Crystal, Symmetry, Case, Method, Remark, γ_surf [J/m^2], measured
tetragonal Co2HfSi2(100) slab, "I4/mmm, tetragonal", t_film = 3.7 Å, PBE, doubtful: it includes the strain energy of another functional's geometry, 2.3, -
α-sodium cobalt oxide(11-20) slab, -, t_film = 5.9 Å, revPBE, doubtful: it includes the strain energy of another functional's geometry, 1.4, -
chalcopyrite ZnGeP2, I-42d, "(110) surface, 5.8 Å film", PBE+D3, doubtful: it includes the strain energy of another functional's geometry, 1.0, -
orthorhombic CdHgZnTe3(010) slab, "Imm2, orthorhombic", t_film = 4.6 Å, LDA, doubtful: it includes the strain energy of another functional's geometry, 0.3, -
rhombohedral In4AlPAs4(11-20) slab, "R3m, rhombohedral", t_film = 8.6 Å, PBE+D3, doubtful: it includes the strain energy of another functional's geometry, 0.7, -
InP (indium phosphide), -, "(110) slab, t_film = 10.4 Å", PBEsol, -, 0.7, "surface energy 0.86 J/m² ((110) face, fracture surface energy)"
orthorhombic In2GaN2As(010) slab, "Imm2, orthorhombic", t_film = 5.6 Å, LDA, doubtful: it includes the strain energy of another functional's geometry, 1.1, -
wurtzite GaAs, P63mc, "(11-20) surface, 8.1 Å film", PBE+D3(BJ), doubtful: it includes the strain energy of another functional's geometry, 0.7, "GaAs (zinc-blende, F-43m): surface energy 0.86 J/m² ((110) face)"
tetragonal Pb4SnSe5(100) slab, "I4/mmm, tetragonal", t_film = 4.3 Å, PBEsol, -, 0.3, -
Ni2GeSi, Pmc21, "(010) surface, 5.6 Å film", LDA, -, 2.3, -
YCoC2, Amm2, "(010) surface, 11.3 Å film", PET-OMat-S (machine-learned potential), -, 2.3, -
tetragonal barium peroxide(110) slab, "I4/mmm, tetragonal", t_film = 16.0 Å, WC, doubtful: it includes the strain energy of another functional's geometry, 0.4, -
thortveitite-type scandium disilicate(110) slab, -, t_film = 10.2 Å, PBE, doubtful: it includes the strain energy of another functional's geometry, 0.8, -
rhombohedral V2CSi(11-20) slab, "R-3m, rhombohedral", t_film = 7.2 Å, PET-OMAD-S (machine-learned potential), -, 2.7, -
orthorhombic TiO2 (titanium dioxide), "Pnma, orthorhombic", "(001) slab, t_film = 4.5 Å", PBE, doubtful: it includes the strain energy of another functional's geometry, 0.6, "TiO2 (rutile, P42/mnm): mean surface energy 2.2 J/m² (anhydrous surface)"
Co2Al3, C2/m, "(100) surface, 3.7 Å film", PET-OMat-S (machine-learned potential), -, 1.3, -
hexagonal MoN (molybdenum mononitride), "P63/mmc, hexagonal", "(11-20) slab, t_film = 5.7 Å", r²SCAN, -, 2.5, -
rhombohedral Hg4ZnSe5(11-20) slab, "R3m, rhombohedral", t_film = 8.5 Å, PET-OMat-S (machine-learned potential), -, 0.1, -
TiAl2, Cmmm, "(100) surface, 5.9 Å film", EAM (force field), -, 1.0, -
tetragonal In2SbAs(100) slab, "P-4m2, tetragonal", t_film = 6.8 Å, PBE, -, 0.4, -
TaWMo3, Cm, "(010) surface, 8.9 Å film", PET-OMat-S (machine-learned potential), -, 2.9, -
rhombohedral InGa2Al2Sb5(11-20) slab, "R3m, rhombohedral", t_film = 8.8 Å, PBE, doubtful: it includes the strain energy of another functional's geometry, 0.4, -
rhombohedral Bi, R-3m, "(0001) surface, 3.9 Å film", WC, doubtful: it includes the strain energy of another functional's geometry, 0.2, "Bi (phase not stated): mean surface energy 0.55 J/m² (523 K, approximate value)"
tetragonal ZrAlC2(110) slab, "P4/mmm, tetragonal", t_film = 11.4 Å, PBEsol, -, 1.3, -